- 4H-carborundum, Cd incorporated on the Si sublattice (Cd_{Si}), 4H polytype, charge -1, spin 1/2, on the hexagonal site of Si, about C1 symmetry, nucleus: Si with 4 C at 1.84 to 1.89 Å, 1.84 Å from the atom with the most spin, mean of 2 alike: PBEsol on HSE06 geometries (remark: the isotropic part lacks core polarization) Si-29 contact hyperfine constant 14.0 MHz, anisotropic ²⁹Si hyperfine constant b (A∥ = a + 2b) -0.01 MHz